Within r2SCAN+rVV10, Ag16RhSn7Te8S16 [P1] is found to have a net spin moment of 0.00 μB/atom. A (011)-oriented surface of olivine-type Mg2SiS4 was studied in r2SCAN+rVV10, where its surface energy per unit area equals 0.77 J/m^2.